Calculated properties

Ag(111) coating on Zr-terminated ZrB₂(0001) by r2SCAN+rVV10 -> interface separation energy 3.23 J/m², min(W_sep, 2γ_metal) 2.48 J/m², contact angle 0 degrees, film–substrate separation 2.58 Å
Cu(111)/CaNb₂O₄(011) interface by r2SCAN+rVV10 -> minimum interfacial distance 2.00 Å, interface dipole Δ 1.61 eV
film of NbGe₂ on BAs(110) by r2SCAN with HSE06 band edges (remark: this method failed a lab check: a barrier's change between two contacts on one III–V crystal; this method failed a lab check: a barrier's change between two nitrides or other such compounds on Si or Ge) -> electron injection barrier 1.12 eV, hole injection barrier 0.65 eV
Ti₃Al(0001)/Ta₅N₆(0001) interface by r2SCAN+rVV10 -> work of separation per unit area 2.64 J/m², minimum interfacial distance 2.93 Å, ΔΦ (Ti₃Al relative to Ta₅N₆) 0.16 eV
BaS₃(001)/RbH(100) interface by r2SCAN+rVV10 -> work of separation per unit area 0.19 J/m², minimum interfacial distance 3.19 Å, interface dipole Δ 0.84 eV
Pnma GeSe(001) on Fm-3m CaS(100) by r2SCAN+rVV10 with HSE06 band edges -> valence band lineup (GeSe measured from CaS) 0.81 eV, conduction band lineup (GeSe measured from CaS) -1.25 eV
Ru(0001) on BN(110) (zinc blende structure) by r2SCAN+rVV10 with HSE06 band edges -> electron injection barrier 3.19 eV
Zr₂Si(101)/hexagonal GaN(101̄0) interface by r2SCAN+rVV10 -> minimum interfacial distance 2.09 Å, interface dipole Δ -0.95 eV
Gd₂Sn₂O₇(110)/InF₃(101̄4) interface by r2SCAN+rVV10 -> work of separation per unit area 1.85 J/m², minimum interfacial distance 2.02 Å
W(110) on CaZrO3(001) (orthorhombic perovskite structure) by r2SCAN+rVV10 with HSE06 band edges -> electron injection barrier 1.65 eV
RhZr on amorphous Al2O3 by r2SCAN with HSE06 band edges (remark: a learned potential made the glass; doubtful) -> hole injection barrier 4.554 eV
Pt(001)/GaN(0001) interface with Zn on the Ga site, incorporated dose: 1.42x10^14 at/cm2 by r2SCAN meta-GGA (remark: a lone dopant may differ; an idealized interface; this method failed its lab check on Si and Ge) -> energy change on moving the impurity from the main interface site to the Ga site in the bulk of GaN 0.76 eV, energy on the Ga site in the fifth atomic layer of GaN relative to the main interface site 0.58 eV, site energy for Ga-site substitution in the third atomic plane of GaN (referenced to the main interfacial site) 0.33 eV, energy change on moving the impurity from the main interface site to the Ga site in the first atomic layer of GaN 0.00 eV
tetragonal MoO₂(101)/BaAgSb(0001) interface by r2SCAN+rVV10 -> minimum interfacial distance 2.60 Å, interface dipole Δ 1.98 eV
Te_Ge at the GaAs/Ge(110) heterointerface, incorporated dose: 1.46x10^14 at/cm2 by HSE06 hybrid DFT -> site energy w.r.t. the main interface site (substitutional, bulk-like Ge) 0.30 eV, energy difference ΔE for Ge-site substitution in the first Ge atomic layer, measured from the main interface site 0.00 eV
VP(101̄0)/Cu₂O(110) interface by r2SCAN+rVV10 (remark: this method failed a lab check: work of separation) -> work of separation per unit area 1.60 J/m²
P-4m2 InGaP2(112) [zincblende (110)] on P-4m2 AlInP2(112) [zincblende (110)], fit 2 by HSE06 hybrid DFT (remark: not checked against measurements) -> valence band lineup (InGaP₂ measured from AlInP₂) 0.25 eV, conduction band lineup (InGaP₂ measured from AlInP₂) -0.14 eV
film of GdSi₂ on ZnO(0001̄) by r2SCAN with HSE06 band edges (remark: this method failed its lab check; 4f levels left out) -> electron injection barrier -0.75 eV, hole injection barrier 3.25 eV
VRh₃(100)/Gd₃NbO₇(010) interface by r2SCAN+rVV10 -> minimum interfacial distance 1.71 Å, interface dipole Δ 0.50 eV
β-AlₓIn₁₋ₓGaO₃ (x = 0.5)/β-(AlₓIn₁₋ₓ)₂O₃ (x = 0.75) interface grown on β-Al₁.₂₅In₀.₅Ga₀.₂₅O₃(001) by a dielectric-dependent hybrid + spin-orbit coupling -> conduction band lineup (β-Al₁.₅In₀.₅O₃ measured from β-Al₀.₅In₀.₅GaO₃) 0.803 eV, theoretical band gap Eg of β-Al₀.₅In₀.₅GaO₃ 4.789 eV, theoretical band gap Eg of β-Al₁.₅In₀.₅O₃ 6.082 eV
Pnma GdScO3(110) on I41/amd SrCu2O2(100) by r2SCAN+rVV10 with HSE06 band edges (remark: 4f levels left out) -> valence band lineup (GdScO₃ measured from SrCu₂O₂) -1.64 eV, conduction band lineup (GdScO₃ measured from SrCu₂O₂) 1.55 eV
R3m NiS(02-21) on P42/mcm AgTaF6(110) by r2SCAN+rVV10 -> minimum interfacial distance 2.11 Å, interface dipole Δ -0.86 eV
RuAl(110) coating on LaAlO₃(101̄0) by r2SCAN+rVV10 -> film–substrate separation 1.53 Å
Si₀.₅Ge₀.₅/Si(111) heterojunction with O incorporated interstitially at the interface, incorporated dose: 1.95x10^14 at/cm2 by r2SCAN meta-GGA (remark: the alloy is an ordered stand-in) -> energy change on moving the impurity from bulk silicon to the interface -0.29 eV, bulk-to-interface segregation energy ΔE_seg (Si₀.₅Ge₀.₅ bulk reference) 0.02 eV, impurity energy in bulk Si₀.₅Ge₀.₅ relative to bulk silicon -0.31 eV, change in ΔEv and ΔEc (Si₀.₅Ge₀.₅ − Si) -0.02 eV
crystalline Ag/amorphous Al₂O₃ by r2SCAN meta-GGA (remark: a learned potential made the glass; this method failed its lab check) -> effective gate work function φm,eff 4.334 eV
TiH₂(101)/BaAu₂O₄(100) interface by r2SCAN+rVV10 (remark: this method failed a lab check: work of separation) -> work of separation per unit area 4.30 J/m²
Nb(110) coating on Ti₂N(101) by r2SCAN+rVV10 -> interface separation energy 3.58 J/m², min(W_sep, 2γ_metal) 3.58 J/m², contact angle 64 degrees, film–substrate separation 1.89 Å
V(100)/Sr₄As₂O(001) interface by r2SCAN+rVV10 (remark: this method failed a lab check: work of separation) -> work of separation per unit area 1.23 J/m²
Cr(110) coating on CoSi(001) by r2SCAN+rVV10 (remark: this method failed its lab check) -> interface separation energy 3.78 J/m², min(W_sep, 2γ_metal) 3.78 J/m², contact angle 78 degrees
crystalline MoAlN₂/amorphous Al₂O₃, with 7 interfacial O atoms per nm² by r2SCAN with HSE06 band edges (remark: a learned potential made the glass; doubtful) -> hole injection barrier 2.947 eV
film of CuCl(100) on cubic ZnS(100), fit 2 by HSE06 hybrid DFT (remark: this method missed its lab check) -> valence band lineup (CuCl measured from ZnS) 0.98 eV, conduction band lineup (CuCl measured from ZnS) -0.07 eV
film of Cs₂TeCl₆(110) on SrBi₂O₄(100) by r2SCAN+rVV10 with HSE06 band edges -> valence band lineup (Cs₂TeCl₆ measured from SrBi₂O₄) -1.45 eV, conduction band lineup (Cs₂TeCl₆ measured from SrBi₂O₄) -1.80 eV
BaSnO₃/SrₓPb₁₋ₓSnO₃ (x = 0.5) interface grown on PrScO₃(001) by a dielectric-dependent hybrid + spin-orbit coupling -> valence band lineup (BaSnO₃ measured from Sr₀.₅Pb₀.₅SnO₃) -1.092 eV, theoretical band gap Eg of BaSnO₃ 3.555 eV, theoretical band gap Eg of Sr₀.₅Pb₀.₅SnO₃ 3.325 eV